We ran DFT (PBE) on PtLiAgH2 (space group C2/c) (remark: doubtful: the cell and its end members may not have kept one structure) and found that its PtAg2H2–PtLi2H2 mixing energy (Immm endmembers as reference) is 3.064 meV per atom.